Calculated properties

We ran hybrid DFT (HSE06) on monoclinic ordered K0.5Rb1.5LiBi (space group Pm, no. 6) and found that its mean Rb–neighbor distance (15 nearest neighbors) is 4.150 Å and its mean K–neighbor distance (15 nearest neighbors) is 4.149 Å.